Computed values

* bare bixbyite In2O3(111), ligand transfer O* + SOF2 → O-SOF* + F*, which hands F to a top In atom (originally bonded to 5 O), 1.78 nm² cell: r2SCAN+rVV10 new F–In bond length in the product 1.98 angstrom, new S–O bond length in the product 1.55 angstrom